DFT results

According to DD-PBE0 on HSE06 geometries, the point defect N_i in wurtzite AlN (charge +1, spin 1, about Cs symmetry, nucleus: Al with 4 N at 1.84 to 1.89 Å, 1.89 Å from the atom with the most spin, mean of 2 alike) has a quadrupole coupling eQVzz/h of ²⁷Al of 13.2 MHz and a net spin on the atom (in its Voronoi cell) of 0.027 electrons. At the DFT-HSE06 level, the point defect V_Al in α-Al2O3 (space group R-3c) (charge +3, spin 2, about C1 symmetry, nucleus: Al with 6 O at 1.82 to 1.94 Å, 1.9 Å from the atom with the most spin) (remark: a lower, rearranged state exists; the state is in doubt; the ground state is unsure) shows a quadrupole coupling eQVzz/h of ²⁷Al of -3.18 MHz, a field-gradient asymmetry η of 0.89, a net spin on the atom (in its Voronoi cell) of -0.009 electrons, a net s spin on the atom (in its PAW sphere) of -0.004 electrons, a net p spin on the atom (in its PAW sphere) of -0.007 electrons and a net d spin on the atom (in its PAW sphere) of -0.001 electrons.